- orthorhombic TiSb2O5 in Pbcn, #60: r²SCAN heat of formation -2.03 eV per atom
- orthorhombic BaPdO2 in Cmcm, #63: r²SCAN heat of formation -1.80 eV per atom
- tetragonal Pd5InSb in P4/mmm, #123: GGA-PBE heat of formation -0.47 eV per atom
- orthorhombic CaGe in Cmcm, #63: r²SCAN heat of formation -0.76 eV per atom
- La2ThAl in Cmcm: r²SCAN heat of formation -0.17 eV per atom
- rhombohedral BaSiF6 in R-3m, #166: r²SCAN heat of formation -3.84 eV per atom [experiment: formation enthalpy -677.42 kcal/mol]
- cubic Cs6PtTe2 in Fm-3m, #225: r2SCAN+rVV10 heat of formation -0.78 eV per atom
- orthorhombic YAs2O4I in Amm2, #38: r2SCAN+rVV10 heat of formation -1.97 eV per atom
- Tl2TiF6 in P-3m1: r²SCAN heat of formation -3.00 eV per atom
- monoclinic SrVO2(PO4) in C2, #5: r²SCAN heat of formation -2.76 eV per atom
- Mg2Ir5SiB2 in P4/mbm: r²SCAN heat of formation -0.65 eV per atom
- trigonal ScTiN in P3m1, #156: r²SCAN heat of formation -1.35 eV per atom
- CsCu2I3 in Cmcm: r2SCAN+rVV10 heat of formation -0.72 eV per atom
- tetragonal SrCd2Al2 in I4/mmm, #139: r2SCAN+rVV10 heat of formation -0.23 eV per atom
- MnMoN2 in P63/mmc: r²SCAN heat of formation -0.65 eV per atom
- monoclinic ZrSe2S in P21/m, #11: HSE06+D3 heat of formation -1.29 eV per atom
- monoclinic Li3CrO3F in P2/m, #10: r2SCAN+U heat of formation -2.43 eV per atom
- orthorhombic ScSI in Pmmn, #59: r2SCAN+rVV10 heat of formation -1.88 eV per atom
- orthorhombic Sr2CdAs2 in Cmc21, #36: r²SCAN heat of formation -1.15 eV per atom
- ScP3O8F2 in C2: r²SCAN heat of formation -2.77 eV per atom
- hexagonal KAu5 in P6/mmm, #191: r²SCAN heat of formation -0.25 eV per atom
- 9R-BaGeO3 in R-3m, #166: r²SCAN heat of formation -2.41 eV per atom
- rhombohedral Sb3AsO6 in R-3m, #166: r2SCAN+rVV10 heat of formation -1.41 eV per atom
- B2 TbCd: r²SCAN heat of formation -0.39 eV per atom
- ScMgRh4Pb2 in R-3m: r²SCAN heat of formation -0.51 eV per atom
- MgGa2Ge2O8 in P21/c: r²SCAN heat of formation -2.06 eV per atom
- rhombohedral ordered KSn0.5Ge0.5Br3 in R3, #146: r2SCAN+rVV10 heat of formation -1.20 eV per atom
- orthorhombic AcIrB in Cmce, #64: GGA-PBE heat of formation -0.57 eV per atom
- orthorhombic SbF3 in Cmcm, #63: HSE06+D3 heat of formation -2.25 eV per atom [experiment: SbF3 (Ama2): formation enthalpy -216.6 kcal/mol (298 K)]
- KCu10Se2 in P4/mmm: r²SCAN heat of formation -0.21 eV per atom
- cubic KNa2Sb in Fm-3m, #225: r2SCAN+rVV10 heat of formation -0.59 eV per atom
- Li2GeTeO6 in R3: r²SCAN heat of formation -1.74 eV per atom